{"compound": "further H atom added to Ru(0001) with an existing H coverage of 5.0 atoms nm⁻²", "system": "1.59 nm² cell", "method": "r2SCAN+rVV10//rev-vdW-DF2", "remark": "the same calculation in rev-vdW-DF2 missed its lab check on clean surfaces", "E_form (ref. H2(g)) [eV]": -0.68}